Crystal, Space group, Case, Functional, Result
cubic CsPbBr3, Pm-3m, +1% biaxial strain in the (111) plane, AM05, elastic strain energy 0.476 meV atom⁻¹; direction-averaged in-plane stress σip (positive for tension) 0.199 GPa
In3AlP2As2, "R3m, No. 160", [1-100] axis strained uniaxially by -1.5%, DFT-PBE, elastic strain energy 1.582 meV atom⁻¹; axial stress under uniaxial loading (tensile positive) -1.256 GPa